| Compound | Case | Method | Remark | Result |
|---|---|---|---|---|
| 3C-SiC (F-43m) with Bi on 6.25% of the Si sites (3.0×10²¹ cm⁻³) | periodic array of neutral dopants, at the undoped r2SCAN lattice, no spin-orbit coupling | TASK on r²SCAN geometries | the same calculation in HSE06 missed its lab check | theoretical Eg(charged) − Eg(neutral) for the undoped host with as many extra electrons in jellium -0.087 eV; Drude effective mass of the pure host with as many conduction electrons on a homogeneous positive background 0.382 m₀; unscreened plasma energy Ep of the undoped host with an equal conduction-electron density on a uniform positive background 3.30 eV |
| crystalline InP (F-43m) containing 6.25 Sn_In impurities per hundred In sites (1.2×10²¹ cm⁻³) | periodically arranged neutral impurities, cell dimensions from r2SCAN+rVV10 for the undoped crystal, no spin-orbit interaction | HSE06 on r²SCAN geometries | this method missed its lab check | theoretical Eg(charged) − Eg(neutral) for the undoped host with as many extra electrons in jellium -0.054 eV |
| In-site-doped InP (F-43m) with 3.1×10²⁰ Sn atoms per cm³ (1.56% of that sublattice) | periodically arranged neutral impurities, cell dimensions from r2SCAN+rVV10 for the undoped crystal, no spin-orbit interaction | DFT-r2SCAN | the same calculation in HSE06 missed its lab check | theoretical Eg(charged) − Eg(neutral) for the undoped host with as many extra electrons in jellium -0.005 eV |
| SnO2:F (P42/mnm, 2.08% of the O sublattice, [F] = 1.1×10²¹ cm⁻³) | periodic neutral impurities, r2SCAN lattice of the undoped host, spin-orbit coupling neglected | HSE06 on r²SCAN geometries | this method missed its lab check | theoretical Eg(charged) − Eg(neutral) for the undoped host with as many extra electrons in jellium -0.113 eV; shift of the absorption edge to higher energy in the dopant-free host with the same number of extra electrons in jellium 1.437 eV; Drude effective mass of the pure host with as many conduction electrons on a homogeneous positive background 0.377 m₀; unscreened plasma energy Ep of the undoped host with an equal conduction-electron density on a uniform positive background 2.05 eV |
| crystalline InAs (F-43m) containing 6.25 Sn_In impurities per hundred In sites (1.1×10²¹ cm⁻³) | periodically arranged neutral impurities, cell dimensions from r2SCAN+rVV10 for the undoped crystal, no spin-orbit interaction | LAK on r²SCAN geometries | the same calculation in HSE06 missed its lab check | theoretical Eg(charged) − Eg(neutral) for the undoped host with as many extra electrons in jellium -0.014 eV |
| Si3Ge (P-4m2) with Bi on 4.17% of the Si sites (1.5×10²¹ cm⁻³) | ordered alloy, periodic array of neutral dopants, site beside 2 Si and 2 Ge, at the undoped r2SCAN lattice, site symmetry mm2, no spin-orbit coupling | DFT-r2SCAN | the same calculation in HSE06 missed its lab check; another form is close in energy, and other methods may prefer it | theoretical Eg(charged) − Eg(neutral) for the undoped host with as many extra electrons in jellium -0.006 eV |
| Ga-site-doped GaAs (F-43m) with 6.9×10²⁰ Zn atoms per cm³ (3.12% of that sublattice) | periodic neutral impurities, r2SCAN lattice of the undoped host, spin-orbit coupling neglected | HSE06 on r²SCAN geometries | this method missed its lab check | theoretical bandgap shift of the undoped host with the same number of holes and a uniform compensating background -0.017 eV; absorption-edge upshift ΔE (undoped host + jellium, same hole concentration p) 0.424 eV; hole optical mass in the jellium-doped pure host at equal carrier density 0.401 m₀; unscreened plasma energy Ep of the host crystal with the same hole density compensated by jellium instead of dopant ions 1.54 eV |
| Si3Ge (P-4m2) with Ga on 12.5% of the Ge sites (1.5×10²¹ cm⁻³) | ordered alloy, periodic array of neutral dopants, at the undoped r2SCAN lattice, no spin-orbit coupling | DFT-r2SCAN | the same calculation in HSE06 missed its lab check | theoretical bandgap shift of the undoped host with the same number of holes and a uniform compensating background 0.032 eV; hole optical mass in the jellium-doped pure host at equal carrier density 0.376 m₀; unscreened plasma energy Ep of the host crystal with the same hole density compensated by jellium instead of dopant ions 2.35 eV |
| InGaZnO4 (R3m) with Si on 25% of the Zn sites (3.1×10²¹ cm⁻³) | crystal with Ga and Zn in separate layers, periodic array of neutral dopants, at the undoped r2SCAN lattice, no spin-orbit coupling | LAK on r²SCAN geometries | the same calculation in HSE06 missed its lab check | theoretical Eg(charged) − Eg(neutral) for the undoped host with as many extra electrons in jellium 0.035 eV; shift of the absorption edge to higher energy in the dopant-free host with the same number of extra electrons in jellium 2.733 eV; Drude effective mass of the pure host with as many conduction electrons on a homogeneous positive background 0.771 m₀; unscreened plasma energy Ep of the undoped host with an equal conduction-electron density on a uniform positive background 3.31 eV |
| ZnO:H (P63mc, [H] = 1.2×10²¹ cm⁻³, 2.78% of O sites) | periodic dopant array, charge state q = 0, cell fixed to the undoped r2SCAN lattice, local symmetry 3m, no SOC | HSE06 on r²SCAN geometries | this method missed its lab check; another form is close in energy, and other methods may prefer it | theoretical Eg(charged) − Eg(neutral) for the undoped host with as many extra electrons in jellium -0.136 eV; shift of the absorption edge to higher energy in the dopant-free host with the same number of extra electrons in jellium 1.223 eV; Drude effective mass of the pure host with as many conduction electrons on a homogeneous positive background 0.437 m₀; unscreened plasma energy Ep of the undoped host with an equal conduction-electron density on a uniform positive background 1.93 eV |
| In-site-doped InAs (F-43m) with 6.6×10²⁰ Zn atoms per cm³ (3.7% of that sublattice) | periodically arranged neutral impurities, cell dimensions from r2SCAN+rVV10 for the undoped crystal, no spin-orbit interaction | HSE06 on r²SCAN geometries | this method missed its lab check | theoretical bandgap shift of the undoped host with the same number of holes and a uniform compensating background -0.012 eV; absorption-edge upshift ΔE (undoped host + jellium, same hole concentration p) 0.408 eV; hole optical mass in the jellium-doped pure host at equal carrier density 0.455 m₀; unscreened plasma energy Ep of the host crystal with the same hole density compensated by jellium instead of dopant ions 1.41 eV |
| P-site-doped InP (F-43m) with 6.1×10²⁰ Si atoms per cm³ (3.12% of that sublattice) | periodically arranged neutral impurities, cell dimensions from r2SCAN+rVV10 for the undoped crystal, no spin-orbit interaction | HSE06 on r²SCAN geometries | this method missed its lab check | theoretical bandgap shift of the undoped host with the same number of holes and a uniform compensating background -0.007 eV; absorption-edge upshift ΔE (undoped host + jellium, same hole concentration p) 0.332 eV; hole optical mass in the jellium-doped pure host at equal carrier density 0.495 m₀; unscreened plasma energy Ep of the host crystal with the same hole density compensated by jellium instead of dopant ions 1.31 eV |
| substitutionally doped 2H-MoS2 (P63/mmc, V on Mo, site fraction 12.5%, N_V = 2.3×10²¹ cm⁻³) | periodically doped bulk layered solid, neutral dopants, cell held at the pristine r2SCAN+rVV10 size and shape, no spin-orbit interaction | HSE06 on r²SCAN+rVV10 geometries | this method missed its lab check | theoretical bandgap shift of the undoped host with the same number of holes and a uniform compensating background -0.072 eV; hole optical mass in the jellium-doped pure host at equal carrier density 0.862 m₀; unscreened plasma energy Ep of the host crystal with the same hole density compensated by jellium instead of dopant ions 1.92 eV |
| ZnO:Si (P6₃mc) with [Si] = 8.8×10²⁰ cm⁻³ (2.08% of Zn sites) | periodic neutral impurities, r2SCAN lattice of the undoped host, spin-orbit coupling neglected | DFT-r2SCAN | the same calculation in HSE06 missed its lab check | theoretical Eg(charged) − Eg(neutral) for the undoped host with as many extra electrons in jellium -0.037 eV; shift of the absorption edge to higher energy in the dopant-free host with the same number of extra electrons in jellium 1.621 eV; Drude effective mass of the pure host with as many conduction electrons on a homogeneous positive background 0.522 m₀; unscreened plasma energy Ep of the undoped host with an equal conduction-electron density on a uniform positive background 2.16 eV |
| crystalline SiGe (F-43m) containing 6.25 B_Si impurities per hundred Si sites (1.5×10²¹ cm⁻³) | ordered-alloy model without spin-orbit coupling, periodic arrangement of neutral dopant atoms, undoped bulk r2SCAN cell dimensions | HSE06 on r²SCAN geometries | this method missed its lab check | theoretical bandgap shift of the undoped host with the same number of holes and a uniform compensating background 0.002 eV; hole optical mass in the jellium-doped pure host at equal carrier density 0.348 m₀; unscreened plasma energy Ep of the host crystal with the same hole density compensated by jellium instead of dopant ions 2.41 eV |
| β-Ga2O3 (C2/m) with F on 1.11% of the O sites (6.3×10²⁰ cm⁻³) | periodic array of neutral dopants, site beside 3 Ga (1 of them tetrahedral), at the undoped r2SCAN lattice, site symmetry m, no spin-orbit coupling | DFT-r2SCAN | the same calculation in HSE06 missed its lab check; another form is close in energy, and other methods may prefer it | theoretical Eg(charged) − Eg(neutral) for the undoped host with as many extra electrons in jellium -0.008 eV; shift of the absorption edge to higher energy in the dopant-free host with the same number of extra electrons in jellium 0.840 eV; Drude effective mass of the pure host with as many conduction electrons on a homogeneous positive background 0.389 m₀; unscreened plasma energy Ep of the undoped host with an equal conduction-electron density on a uniform positive background 1.50 eV |
| 4H-SiC:P (P63mc, [P] = 1.3×10²¹ cm⁻³, 2.78% of Si sites) | r2SCAN cell dimensions of the dopant-free crystal, periodic neutral dopants, k site 4-fold coordinated by C, local point group 3m, spin-orbit effects excluded | DFT-r2SCAN | the same calculation in HSE06 missed its lab check; another form is close in energy, and other methods may prefer it | theoretical Eg(charged) − Eg(neutral) for the undoped host with as many extra electrons in jellium -0.012 eV; Drude effective mass of the pure host with as many conduction electrons on a homogeneous positive background 0.443 m₀; unscreened plasma energy Ep of the undoped host with an equal conduction-electron density on a uniform positive background 2.05 eV |
| ZnO:Al (P63mc, [Al] = 2.6×10²¹ cm⁻³, 6.25% of Zn sites) | periodic neutral impurities, r2SCAN lattice of the undoped host, spin-orbit coupling neglected | DFT-r2SCAN | the same calculation in HSE06 missed its lab check | theoretical Eg(charged) − Eg(neutral) for the undoped host with as many extra electrons in jellium -0.057 eV; shift of the absorption edge to higher energy in the dopant-free host with the same number of extra electrons in jellium 1.958 eV; Drude effective mass of the pure host with as many conduction electrons on a homogeneous positive background 0.583 m₀; unscreened plasma energy Ep of the undoped host with an equal conduction-electron density on a uniform positive background 2.50 eV |
| In-site-doped InAs (F-43m) with 2.8×10²⁰ Cd atoms per cm³ (1.56% of that sublattice) | periodically arranged neutral impurities, cell dimensions from r2SCAN+rVV10 for the undoped crystal, no spin-orbit interaction | LAK on r²SCAN geometries | the same calculation in HSE06 missed its lab check | theoretical bandgap shift of the undoped host with the same number of holes and a uniform compensating background 0.002 eV; absorption-edge upshift ΔE (undoped host + jellium, same hole concentration p) 0.242 eV; hole optical mass in the jellium-doped pure host at equal carrier density 0.484 m₀; unscreened plasma energy Ep of the host crystal with the same hole density compensated by jellium instead of dopant ions 0.890 eV |
| crystalline InAs (F-43m) containing 6.25 Be_In impurities per hundred In sites (1.1×10²¹ cm⁻³) | periodically arranged neutral impurities, cell dimensions from r2SCAN+rVV10 for the undoped crystal, no spin-orbit interaction | LAK on r²SCAN geometries | the same calculation in HSE06 missed its lab check | theoretical bandgap shift of the undoped host with the same number of holes and a uniform compensating background 0.009 eV; absorption-edge upshift ΔE (undoped host + jellium, same hole concentration p) 0.541 eV; hole optical mass in the jellium-doped pure host at equal carrier density 0.521 m₀; unscreened plasma energy Ep of the host crystal with the same hole density compensated by jellium instead of dopant ions 1.72 eV |
| ZnO:Ge (P63mc, [Ge] = 1.2×10²¹ cm⁻³, 2.78% of Zn sites) | periodic neutral impurities, r2SCAN lattice of the undoped host, spin-orbit coupling neglected | LAK on r²SCAN geometries | the same calculation in HSE06 missed its lab check | theoretical Eg(charged) − Eg(neutral) for the undoped host with as many extra electrons in jellium -0.022 eV; shift of the absorption edge to higher energy in the dopant-free host with the same number of extra electrons in jellium 1.842 eV; Drude effective mass of the pure host with as many conduction electrons on a homogeneous positive background 0.561 m₀; unscreened plasma energy Ep of the undoped host with an equal conduction-electron density on a uniform positive background 2.41 eV |
| 4H-SiC:B (P63mc, [B] = 3.0×10²¹ cm⁻³, 6.25% of Si sites) | neutral impurity under periodic boundary conditions, hexagonal-layer site surrounded by 4 C, site-symmetry group 3m, cell held at the undoped r2SCAN lattice, without spin-orbit coupling | TASK on r²SCAN geometries | the same calculation in HSE06 missed its lab check; another form is close in energy, and other methods may prefer it | theoretical bandgap shift of the undoped host with the same number of holes and a uniform compensating background 0.078 eV; hole optical mass in the jellium-doped pure host at equal carrier density 1.09 m₀; unscreened plasma energy Ep of the host crystal with the same hole density compensated by jellium instead of dopant ions 1.96 eV |
| Nb-doped InGaZnO4 (R3m, 11.1% of In sites substituted, 1.4×10²¹ cm⁻³) | crystal with separate Ga and Zn layers, neutral dopants in a periodic supercell, undoped r2SCAN lattice parameters, Cs site symmetry, without SOC | DFT-r2SCAN | the same calculation in HSE06 missed its lab check; another form is close in energy, and other methods may prefer it | theoretical Eg(charged) − Eg(neutral) for the undoped host with as many extra electrons in jellium -0.002 eV; shift of the absorption edge to higher energy in the dopant-free host with the same number of extra electrons in jellium 1.354 eV; Drude effective mass of the pure host with as many conduction electrons on a homogeneous positive background 0.465 m₀; unscreened plasma energy Ep of the undoped host with an equal conduction-electron density on a uniform positive background 2.01 eV |
| Te-substituted 3C-SiC (F-43m) at a doping level of 1.5×10²¹ atoms/cm³ (3.12% of C lattice positions) | periodic neutral impurities, r2SCAN lattice of the undoped host, spin-orbit coupling neglected | DFT-r2SCAN | the same calculation in HSE06 missed its lab check | theoretical Eg(charged) − Eg(neutral) for the undoped host with as many extra electrons in jellium -0.027 eV; Drude effective mass of the pure host with as many conduction electrons on a homogeneous positive background 0.411 m₀; unscreened plasma energy Ep of the undoped host with an equal conduction-electron density on a uniform positive background 3.18 eV |